First-principles data

- Ba2 Nd1 O6 Ru1 (#225): r2SCAN θCW without 4f moments -253 K